Calculated properties

| formula | system | method | remark | W 4f7/2 BE (vs. E$_F$, one-point calibration to experiment) [eV] | binding energy offset of the tungsten 4f7/2 photoemission peak from the substrate's own peak [eV] | W 4f7/2 core-level shift excluding final-state screening, relative to the same line of the substrate [eV] | final-state (screening) contribution to the W 4f7/2 binding energy shift from the substrate line [eV] |
|---|---|---|---|---|---|---|---|
| bare W(110) | surface W atom (bonded to 10 W, and to C and Al of the adsorbate; 0.1 Å above the adsorbate-free surface's top heavy atom; one of 2 alike) beside intact adsorbed AlEt3, coverage 0.88 per nm² | r2SCAN ΔSCF on r2SCAN+rVV10 geometries | its lab check passed, but had no case like this; at best metastable, as a reacted form is lower | 31.11 | -0.28 | -0.14 | -0.14 |